Relaxed structures from a DFT study of a C dangling bond (backed by three Si) near the interface of Al2O3 on 4H-SiC(0001)

They can include metastable forms and reference structures, such as a clean host or a free molecule. Learned potentials proposed many of the starting structures, and made any amorphous part.

A reaction's end (Al50C75H4O81Si75), relaxed in r2SCAN:
285
Lattice="11.0974 0 0 -0.4268 11.0892 0 0.2194 0.2714 24.2736" pbc="T T T"
C 8.149 0.791 0.115
C 2.379 10.656 0.091
C 5.148 1.503 0.242
C 10.311 3.084 0.215
C 7.301 3.733 0.207
C 4.277 4.428 0.18
C 6.49 6.639 0.224
C 0.428 8.204 0.194
C 5.627 9.596 0.205
H 3.201 9.918 0.191
C 0 0.105 0.291
C 3.429 7.495 0.28
C 8.686 8.906 0.265
C 2.188 2.376 0.352
C 1.278 5.251 0.374
C 9.449 5.971 0.428
Si 6.421 0.317 0.765
Si 8.59 2.511 0.779
Si 5.587 3.188 0.794
Si 4.759 6.132 0.767
Si 6.94 8.364 0.809
Si 3.521 1.145 0.906
Si 0.446 1.85 0.869
Si 7.726 5.419 0.902
Si 1.687 7.018 0.87
Si 0.803 9.904 0.858
Si 8.959 10.689 0.859
Si 2.625 4.069 0.991
Si 9.914 7.683 0.99
Si 10.696 4.735 1.052
Si 4.219 8.929 1.091
C 6.47 0.282 2.719
C 8.595 2.509 2.72
C 5.6 3.258 2.74
C 4.74 6.213 2.713
C 6.917 8.416 2.731
C 3.455 1.036 2.786
C 0.484 1.796 2.768
C 2.614 4.016 2.84
C 7.732 5.456 2.791
C 1.752 6.957 2.774
C 9.886 7.693 2.843
C 3.914 9.178 2.838
C 0.919 9.917 2.752
C 9.015 10.655 2.757
C 10.715 4.731 2.883
Si 1.756 0.553 3.4
Si 9.863 1.294 3.388
Si 6.884 2.017 3.356
Si 3.913 2.77 3.414
Si 8.994 4.218 3.432
Si 6.02 4.966 3.387
Si 3.047 5.743 3.418
Si 8.171 7.181 3.418
Si 5.224 7.901 3.42
Si 2.175 8.675 3.412
Si 10.297 9.432 3.413
Si 7.311 10.155 3.381
Si 4.35 10.927 3.404
Si 0.908 3.499 3.455
Si 0.06 6.464 3.463
C 1.757 0.545 5.297
C 9.868 1.291 5.292
C 6.882 2.019 5.273
C 3.9 2.765 5.306
C 0.911 3.499 5.332
C 9.007 4.234 5.319
C 6.021 4.985 5.291
C 3.047 5.733 5.311
C 0.061 6.461 5.338
C 8.163 7.197 5.308
C 5.185 7.932 5.302
C 2.188 8.679 5.302
C 10.301 9.429 5.301
C 7.309 10.149 5.285
C 4.324 10.9 5.294
Si 6.46 0.297 5.914
Si 3.466 1.04 5.922
Si 0.479 1.773 5.934
Si 8.579 2.511 5.927
Si 5.611 3.257 5.917
Si 2.621 3.998 5.935
Si 10.72 4.73 5.947
Si 7.73 5.473 5.93
Si 4.753 6.21 5.939
Si 1.766 6.955 5.949
Si 9.871 7.701 5.933
Si 6.89 8.432 5.935
Si 3.898 9.175 5.926
Si 0.909 9.913 5.931
Si 9.013 10.656 5.919
C 6.449 0.292 7.801
C 3.467 1.04 7.807
C 0.483 1.772 7.819
C 8.575 2.514 7.818
C 5.613 3.264 7.807
C 2.62 3.998 7.822
C 10.721 4.731 7.829
C 7.739 5.481 7.812
C 4.752 6.218 7.825
C 1.765 6.947 7.831
C 9.869 7.703 7.809
C 6.877 8.431 7.819
C 3.893 9.172 7.82
C 0.913 9.901 7.816
C 9.011 10.655 7.806
Si 8.143 0.785 8.442
Si 5.179 1.536 8.427
Si 2.195 2.271 8.448
Si 10.287 2.997 8.441
Si 4.33 4.489 8.447
Si 8.583 8.929 8.448
Si 10.726 11.129 8.439
Si 7.314 3.771 8.46
Si 1.334 5.219 8.461
Si 9.443 5.982 8.45
Si 6.464 6.703 8.466
Si 3.47 7.446 8.462
Si 0.478 8.175 8.456
Si 5.6 9.66 8.465
Si 2.613 10.41 8.455
C 8.121 0.779 10.338
C 5.177 1.549 10.3
C 10.273 2.984 10.323
C 4.329 4.485 10.342
C 9.459 5.999 10.322
C 8.576 8.936 10.325
C 10.729 11.115 10.323
C 2.2 2.278 10.358
C 7.322 3.794 10.377
C 1.331 5.203 10.366
C 6.468 6.7 10.352
C 3.458 7.441 10.361
C 0.485 8.161 10.35
C 5.587 9.653 10.372
C 2.611 10.421 10.36
Si 0.477 1.76 10.909
Si 8.555 2.5 10.903
Si 5.621 3.264 10.931
Si 10.693 4.726 10.948
Si 8.998 10.655 10.916
Si 6.406 0.294 10.985
Si 3.489 1.063 10.961
Si 2.625 4 10.952
Si 7.789 5.537 11.042
Si 4.764 6.216 10.957
Si 1.753 6.918 10.972
Si 9.86 7.721 10.969
Si 6.875 8.421 11.006
Si 3.879 9.164 10.966
Si 0.908 9.881 10.957
H 0.508 1.714 12.384
H 4.729 6.188 12.449
O 10.588 4.67 12.532
O 6.182 0.354 12.617
O 3.628 1.152 12.639
O 8.431 2.441 12.565
O 5.603 3.193 12.603
O 2.768 4.016 12.634
O 1.831 6.87 12.637
O 9.749 7.898 12.623
O 6.911 8.286 12.605
O 3.755 9.258 12.619
O 0.886 9.685 12.602
O 9.073 10.74 12.55
O 8.011 5.697 12.675
Al 4.249 10.833 13.483
Al 4 2.903 13.569
Al 8.117 7.435 13.566
Al 9.348 4.128 13.66
Al 2.002 8.493 13.682
Al 10.168 9.445 13.697
Al 9.564 1.06 13.755
Al 6.9 2.363 13.754
Al 2.547 5.436 13.929
O 10.32 2.638 14.138
O 10.49 11.138 14.408
O 7.958 1.034 14.61
O 5.125 1.946 14.64
O 7.73 3.776 14.591
O 8.697 8.921 14.62
O 2.709 10.156 14.603
O 3.926 4.403 14.731
O 2.873 7.099 14.731
O 0.465 8.757 14.779
O 2.042 1.714 14.873
Al 1.103 11.087 14.873
O 1.257 4.576 14.959
O 9.751 5.253 15.047
Al 0.702 2.827 15.055
O 5.153 10.453 15.129
O 7.608 6.834 15.24
Al 7.921 5.147 15.726
Al 6.675 11.187 15.78
Al 0.125 5.517 15.973
Al 3.822 9.625 16.066
Al 8.139 8.397 16.222
Al 4.723 1.398 16.256
Al 4.431 4.413 16.418
Al 2.838 7.178 16.488
O 10.96 2.405 16.633
O 0.973 6.904 16.639
Al 0.368 8.634 16.607
O 0.59 10.693 16.613
O 6.223 4.398 16.744
O 4.531 8.014 16.819
O 6.384 1.39 16.889
O 2.312 8.896 16.859
O 7.352 10.021 16.902
O 3.469 11.13 17.025
O 4.042 2.796 17.146
O 9.697 8.477 17.15
O 8.866 5.072 17.311
O 3.245 5.551 17.266
Al 0.231 0.956 17.559
O 0.323 4.724 17.628
Al 6.838 2.956 17.678
Al 10.018 3.582 17.739
O 7.286 7.458 17.716
Al 1.92 10.461 17.861
O 8.516 2.624 18.057
Al 5.623 7.788 18.199
O 1.842 1.117 18.373
Al 1.856 5.195 18.4
Al 8.635 6.484 18.356
O 9.659 11.238 18.544
Al 3.263 2.143 18.593
O 0.573 9.08 18.615
Al 7.104 10.319 18.685
O 5.529 9.484 18.903
Al 9.89 9.088 18.977
O 10.598 2.647 19.231
O 2.349 3.586 19.195
O 6.15 3.469 19.333
Al 9.125 1.473 19.389
O 9.812 7.249 19.416
O 2.679 10.018 19.37
O 7.352 0.816 19.536
O 4.582 1.193 19.489
O 5.355 6.459 19.498
O 8.179 9.316 19.613
O 1.685 6.457 19.676
Al 4.298 10.477 19.694
O 8.126 5.511 19.758
Al 1.776 8.413 19.818
Al 6.468 5.114 19.933
Al 0.974 2.882 20.105
Al 5.895 2.08 20.456
O 3.387 8.143 20.599
Al 9.415 6.29 20.917
O 1.476 1.421 21.034
Al 4.427 6.891 21.029
O 10.196 9.713 20.963
O 9.579 1.167 21.185
O 0.653 4.22 21.183
Al 1.493 5.836 21.431
Al 8.496 9.198 21.409
Al 11.125 0.299 21.48
O 4.391 2.652 21.522
O 1.352 9.027 21.51
O 4.485 10.334 21.471
O 3.412 5.511 21.622
O 10.99 6.843 21.733
O 8.259 7.404 21.694
O 7.202 2.36 21.751
O 6.425 5.146 21.774
O 5.708 7.866 21.863
O 9.226 4.703 22.017
Al 2.993 9.351 22.012
O 7.236 10.355 21.98
Al 2.993 1.555 22.06
Al 8.218 0.954 22.376
Al 7.638 3.95 22.518
Al -0.037 8.524 22.512
Al 5.723 9.581 22.505
Al 3.968 4.09 22.62
Al 6.877 6.778 22.563
Al 10.824 4.232 22.734
O 2.564 11.054 22.907
O 0.272 0.342 23.142
O 2.581 2.888 23.149
O 9.345 9.12 23.125
O 1.207 5.293 23.223
O 3.552 8.155 23.174
H 9.718 6.29 23.613

A reaction's end (Al50C75H4O81Si75), relaxed in HSE06:
285
Lattice="11.0974 0 0 -0.4268 11.0892 0 0.2194 0.2714 24.2736" pbc="T T T"
C 8.18 0.846 0.14
C 10.356 3.154 0.219
C 7.338 3.812 0.192
C 4.315 4.518 0.186
C 6.488 6.746 0.181
C 0.471 8.296 0.156
C 0.059 0.153 0.29
C 5.188 1.608 0.304
C 1.317 5.328 0.346
C 8.691 8.981 0.255
C 5.575 9.766 0.312
C 2.601 10.574 0.328
C 2.244 2.409 0.372
C 9.483 6.053 0.405
C 3.515 7.634 0.358
Si 8.631 2.591 0.781
Si 5.619 3.297 0.828
Si 4.773 6.251 0.793
Si 1.736 7.104 0.836
Si 6.935 8.476 0.785
Si 6.477 0.481 0.898
Si 0.49 1.907 0.873
Si 7.749 5.517 0.876
Si 0.887 9.989 0.898
Si 9.01 10.754 0.876
Si 3.569 1.184 0.988
Si 2.662 4.133 0.98
Si 10.734 4.817 1.042
Si 9.943 7.771 0.97
Si 3.891 9.329 1.016
C 8.619 2.597 2.719
C 4.759 6.304 2.718
C 6.908 8.523 2.699
C 6.493 0.393 2.788
C 3.482 1.142 2.847
C 0.507 1.874 2.771
C 5.628 3.361 2.762
C 2.634 4.105 2.835
C 7.748 5.551 2.767
C 1.781 7.055 2.752
C 9.905 7.782 2.825
C 0.928 9.997 2.785
C 9.036 10.737 2.766
C 10.741 4.819 2.872
C 3.909 9.307 2.85
Si 1.776 0.637 3.42
Si 9.886 1.378 3.391
Si 6.91 2.127 3.388
Si 3.935 2.871 3.434
Si 0.932 3.583 3.449
Si 9.016 4.312 3.417
Si 6.038 5.072 3.392
Si 3.065 5.833 3.409
Si 0.087 6.554 3.446
Si 8.176 7.279 3.388
Si 5.199 8.026 3.375
Si 2.199 8.772 3.432
Si 10.316 9.515 3.419
Si 7.331 10.244 3.39
Si 4.357 11.019 3.453
C 1.772 0.626 5.308
C 9.884 1.373 5.291
C 6.902 2.113 5.289
C 3.918 2.857 5.321
C 0.929 3.58 5.327
C 9.025 4.32 5.306
C 6.04 5.075 5.29
C 3.059 5.818 5.303
C 0.079 6.545 5.323
C 8.174 7.283 5.283
C 5.195 8.022 5.277
C 2.202 8.758 5.316
C 10.314 9.507 5.303
C 7.326 10.231 5.285
C 4.343 10.989 5.327
Si 6.48 0.383 5.918
Si 3.481 1.127 5.93
Si 0.495 1.853 5.932
Si 8.599 2.598 5.925
Si 5.628 3.349 5.923
Si 2.636 4.087 5.936
Si 10.739 4.814 5.933
Si 7.746 5.558 5.918
Si 4.767 6.302 5.925
Si 1.781 7.035 5.948
Si 9.883 7.778 5.917
Si 6.896 8.512 5.916
Si 3.916 9.255 5.927
Si 0.922 9.991 5.931
Si 9.03 10.734 5.916
C 6.469 0.371 7.798
C 3.478 1.116 7.81
C 0.497 1.845 7.814
C 8.592 2.591 7.812
C 5.626 3.342 7.81
C 2.631 4.076 7.824
C 10.736 4.806 7.816
C 7.752 5.555 7.801
C 4.761 6.293 7.812
C 1.776 7.02 7.831
C 9.879 7.771 7.793
C 6.888 8.505 7.799
C 3.91 9.247 7.818
C 0.924 9.976 7.809
C 9.027 10.728 7.799
Si 11.169 0.112 8.432
Si 8.164 0.859 8.43
Si 5.193 1.61 8.418
Si 2.206 2.348 8.441
Si 10.303 3.072 8.426
Si 4.343 4.566 8.445
Si 9.456 6.05 8.439
Si 6.473 6.779 8.445
Si 0.485 8.251 8.441
Si 8.594 8.997 8.427
Si 2.624 10.48 8.446
Si 7.327 3.844 8.454
Si 1.343 5.293 8.464
Si 3.484 7.524 8.456
Si 5.619 9.737 8.452
C 8.144 0.842 10.322
C 5.188 1.611 10.288
C 2.209 2.345 10.347
C 10.289 3.046 10.299
C 4.341 4.551 10.346
C 9.466 6.051 10.313
C 6.473 6.767 10.32
C 0.482 8.234 10.324
C 8.584 8.992 10.3
C 2.616 10.481 10.345
C 10.743 11.179 10.317
C 7.333 3.849 10.375
C 1.334 5.269 10.376
C 3.473 7.521 10.35
C 5.614 9.733 10.354
Si 3.492 1.116 10.928
Si 0.488 1.824 10.893
Si 8.582 2.557 10.881
Si 5.63 3.319 10.928
Si 2.636 4.064 10.947
Si 4.774 6.291 10.944
Si 1.757 7.004 10.943
Si 9.862 7.773 10.94
Si 9.015 10.703 10.89
Si 6.432 0.371 10.959
Si 10.69 4.774 10.951
Si 7.783 5.599 11.017
Si 6.885 8.481 10.983
Si 3.909 9.25 10.954
Si 0.917 9.939 10.959
H 0.511 1.784 12.369
H 4.757 6.264 12.432
O 8.48 2.451 12.548
O 10.534 4.631 12.53
O 9.08 10.733 12.529
O 6.249 0.498 12.612
O 3.622 1.187 12.602
O 5.614 3.185 12.607
O 2.792 4.022 12.633
O 7.941 5.757 12.64
O 1.788 6.988 12.581
O 9.729 7.91 12.592
O 6.909 8.336 12.579
O 3.866 9.391 12.585
O 0.888 9.734 12.605
Al 4.036 2.835 13.528
Al 8.067 7.404 13.529
Al 4.292 10.926 13.495
Al 6.916 2.236 13.661
Al 9.363 3.966 13.662
Al 1.932 8.441 13.67
Al 10.101 9.396 13.673
Al 9.564 0.968 13.786
Al 2.557 5.244 14.027
O 10.332 2.521 14.189
O 10.423 11.028 14.469
O 7.953 0.956 14.604
O 5.037 1.738 14.598
O 7.71 3.678 14.554
O 8.645 8.859 14.607
O 2.685 10.011 14.603
O 2.82 6.911 14.712
O 0.418 8.706 14.736
O 3.922 4.224 14.766
O 1.991 1.498 14.944
Al 1.048 10.886 14.881
O 1.247 4.386 15.002
O 9.739 5.1 15.047
Al 0.699 2.635 15.135
O 5.129 10.39 15.145
O 7.634 6.742 15.221
Al 7.953 5.044 15.68
Al 6.67 11.104 15.775
Al 0.094 5.346 15.979
Al 3.784 9.477 16.024
Al 8.125 8.301 16.207
Al 4.69 1.202 16.254
Al 4.399 4.218 16.456
Al 2.778 7.018 16.467
Al 0.316 8.501 16.549
O 0.892 6.771 16.573
O 0.566 10.493 16.638
O 10.972 2.223 16.724
O 6.17 4.24 16.771
O 4.482 7.88 16.766
O 2.244 8.717 16.79
O 6.362 1.282 16.886
O 7.339 9.929 16.892
O 9.672 8.395 17.136
O 3.471 10.92 17.086
O 3.982 2.591 17.151
O 3.197 5.381 17.232
O 8.823 4.925 17.315
Al 0.25 0.742 17.597
O 0.288 4.578 17.632
Al 6.834 2.836 17.695
O 7.252 7.346 17.679
Al 10.012 3.419 17.8
Al 1.905 10.171 17.898
O 8.508 2.478 18.113
Al 5.588 7.675 18.128
Al 8.568 6.347 18.34
Al 1.841 5.002 18.381
O 1.851 0.808 18.459
Al 3.21 1.929 18.605
O 9.636 11.1 18.575
O 0.523 8.978 18.685
Al 7.073 10.216 18.669
O 5.522 9.346 18.861
Al 9.826 8.991 18.975
O 2.302 3.391 19.164
O 10.577 2.547 19.346
O 6.119 3.345 19.346
O 2.815 9.457 19.277
O 5.215 6.362 19.434
O 9.76 7.134 19.364
O 4.538 1.018 19.513
Al 9.133 1.328 19.457
O 7.314 0.694 19.571
O 1.731 6.318 19.569
O 8.114 9.211 19.617
Al 4.262 10.318 19.613
O 8.024 5.466 19.768
Al 6.38 5.013 19.928
Al 1.599 8.249 19.933
Al 0.967 2.817 20.209
Al 5.912 1.939 20.461
Al 9.41 6.274 20.902
Al 4.26 6.729 20.952
O 10.103 9.548 20.955
O 1.538 1.359 21.093
O 9.59 0.916 21.22
O 0.715 4.232 21.202
O 2.787 7.673 21.237
Al 1.627 5.876 21.418
Al 8.407 9.134 21.424
O 4.353 10.041 21.36
O 3.484 5.253 21.549
O 1.236 9.498 21.492
Al 10.819 11.183 21.491
O 4.463 2.472 21.577
O 0.002 6.973 21.594
O 7.271 2.27 21.74
O 8.236 7.341 21.724
O 5.6 7.622 21.726
O 6.42 5.009 21.771
O 9.28 4.717 21.992
O 7.066 10.18 22.057
Al 3.028 1.467 22.168
Al 2.846 9.374 22.166
Al 8.21 0.825 22.402
Al 7.696 3.882 22.496
Al 6.83 6.653 22.528
Al -0.078 8.604 22.474
Al 5.512 9.26 22.46
Al 4.099 3.967 22.651
Al 10.887 4.288 22.736
O 9.31 9.171 23.128
O 2.79 11.012 23.103
O 0.339 0.347 23.155
O 2.654 2.866 23.186
O 1.232 5.396 23.207
O 3.902 8.518 23.305
H 9.746 6.362 23.59
H 5.635 10.649 23.678
